Calculated properties

LiAsO3 (R-3c), +1.5% biaxial strain parallel to (0001), zero out-of-plane strain / GLLB-SC / calculated band gap: 5.0 eV
Ga5AlN6 (Cm), biaxial ε∥ = +3%, (100) plane / HSE06@PBE / calculated band gap: 2.7 eV
BaSrHfTiO6 (F-43m), biaxial ε∥ = -1.5%, (001) plane / r2SCANh / calculated band gap: 3.8 eV
InAlSb2 (P3m1), sheared by +3.6% between the [11-20] and [0001] axes / HSE06@PBE / calculated band gap: 1.0 eV